Calculated properties

Calculations on Fe3Ni4Pd (Pmma, orthorhombic) with DFT-r2SCAN yield a zz component of the Pd electric-field-gradient tensor in its principal axis system of -2.75 ×10²¹ V/m², an asymmetry parameter η of the Pd EFG tensor of 0.47, a magnitude of C_Q(Pd) of 43.9 MHz and a highest Pd NQR frequency of 12.7 MHz. With DFT-r2SCAN, we obtain for Ca8RhAg2 (C2/m, monoclinic) a zz component of the Rh electric-field-gradient tensor in its principal axis system of -4.04 ×10²¹ V/m², an asymmetry parameter η of the Rh EFG tensor of 0.31, a zz component of the Ag electric-field-gradient tensor in its principal axis system of 2.63 ×10²¹ V/m² and an asymmetry parameter η of the Ag EFG tensor of 0.92. Calculations on Cs3La3CeS8 (R-3m, rhombohedral) with r²SCAN+rVV10 yield a zz component of the Cs electric-field-gradient tensor in its principal axis system of -12.7 ×10²¹ V/m², an asymmetry parameter η of the Cs EFG tensor of 0.32, a magnitude of C_Q(Cs) of 1.05 MHz, a highest Cs NQR frequency of 0.224 MHz, a zz component of the La electric-field-gradient tensor in its principal axis system of 8.41 ×10²¹ V/m² and an asymmetry parameter η of the La EFG tensor of 0.15. With r²SCAN+rVV10, we obtain for Ba5Cd2Sb5F (Cmcm) a zz component of the Cd electric-field-gradient tensor in its principal axis system of 3.86 ×10²¹ V/m², an asymmetry parameter η of the Cd EFG tensor of 0.91, a zz component of the F electric-field-gradient tensor in its principal axis system of 1.22 ×10²¹ V/m² and an asymmetry parameter η of the F EFG tensor of 0.11. Calculations on C22H26CuF6N6O2Si (P-1, triclinic) with r²SCAN+rVV10 yield a zz component of the Cu electric-field-gradient tensor in its principal axis system of -9.72 ×10²¹ V/m², an asymmetry parameter η of the Cu EFG tensor of 0.21, a magnitude of C_Q(Cu) of 51.7 MHz, a highest Cu NQR frequency of 26.0 MHz, a zz component of the Si electric-field-gradient tensor in its principal axis system of -1.11 ×10²¹ V/m² and an asymmetry parameter η of the Si EFG tensor of 0.26. Calculations on β-MoB2 (R-3m) with DFT-r2SCAN yield a zz component of the Mo electric-field-gradient tensor in its principal axis system of -4.55 ×10²¹ V/m², an asymmetry parameter η of the Mo EFG tensor of 0.00, a magnitude of C_Q(Mo) of 2.42 MHz and a highest Mo NQR frequency of 0.726 MHz. With DFT-r2SCAN, we obtain for Y4MgS7 (Cm, monoclinic) a zz component of the Mg electric-field-gradient tensor in its principal axis system of -0.51 ×10²¹ V/m², an asymmetry parameter η of the Mg EFG tensor of 0.29, a magnitude of C_Q(Mg) of 2.46 MHz and a highest Mg NQR frequency of 0.727 MHz. With DFT-r2SCAN, we obtain for SrIrZnGa (R3m, rhombohedral) a zz component of the Sr electric-field-gradient tensor in its principal axis system of -8.81 ×10²¹ V/m², an asymmetry parameter η of the Sr EFG tensor of 0.00, a magnitude of C_Q(Sr) of 65.0 MHz, a highest Sr NQR frequency of 10.8 MHz, a zz component of the Zn electric-field-gradient tensor in its principal axis system of 9.91 ×10²¹ V/m² and an asymmetry parameter η of the Zn EFG tensor of 0.00.